When Li2Ag3Au3 [P-6m2] (1 + 1 superlattice) is calculated with PET-MAD-S 1.6 (machine-learned potential), the elastic Debye temperature is 177.6 K.
We ran PET-OMAD-S+D3(BJ) (machine-learned potential) on MgSiS3 [Cc] and found that its elastic Debye temperature is 297.9 K.
When Pd2SiGe [Pmc2_1] (1/1 superlattice) is calculated with PET-OMAD-S (machine-learned potential), the elastic Debye temperature is 335.2 K.
When Nb2Mo2W2IrPt [P1] (2/2 superlattice) is calculated with PET-OMat-S (machine-learned potential), the elastic Debye temperature is 338.1 K.
We ran PET-OMat-S (machine-learned potential) on Cd2MgZnSeTe3 [Pm] (1 + 1 superlattice) and found that its elastic Debye temperature is 183.6 K.
When HfMgZn4 [F-43m] (1/1 superlattice) is calculated with PET-MAD-S 1.6 (machine-learned potential), the elastic Debye temperature is 259.7 K.
When PdAs2 [C2/c] is calculated with DFT (PBE), the elastic Debye temperature is 284.0 K.
When Li4GaBSb2 [R-3m] (1 + 1 superlattice) is calculated with DFT (PBE), the elastic Debye temperature is 296.2 K.